Calculated properties

According to r2SCAN, trigonal In₃PAs₂ (P-3m1) has a Voigt–Reuss–Hill shear modulus of 34.65 GPa, a Young's modulus (Voigt–Reuss–Hill average) of 90.27 GPa, a stiffness matrix element C11 of 122.2 GPa, a stiffness matrix element C12 of 50.44 GPa, a stiffness matrix element C13 of 57.51 GPa and a stiffness matrix element C33 of 110.8 GPa.
At the MACE-MPA-0 (machine-learned potential) level, FeRh2Pt3 (P3m1) shows a Voigt–Reuss–Hill shear modulus of 87.01 GPa, a Young's modulus (Voigt–Reuss–Hill average) of 232.3 GPa, a stiffness matrix element C11 of 383.5 GPa, a stiffness matrix element C12 of 175.7 GPa, a stiffness matrix element C13 of 155.9 GPa and a stiffness matrix element C33 of 368.4 GPa.